DFT results

When the Ir_i defect in β-Si3N4 (defect charge +2, electron spin 1/2, point symmetry close to Ci) is calculated with hybrid DFT (HSE06), the net spin magnetization summed over all Ir sites is 0.74 electrons, the net spin magnetization summed over all N sites is 0.26 electrons and the net spin magnetization summed over all Si sites is 0.00 electrons.
We ran hybrid DFT (HSE06) on the Ir_Zn defect in B4 ZnO (S = 3/2 center, net charge 0, symmetry ~C3v) and found that its net spin magnetization summed over all Ir sites is 2.29 electrons, its net spin magnetization summed over all O sites is 0.63 electrons and its net spin magnetization summed over all Zn sites is 0.08 electrons.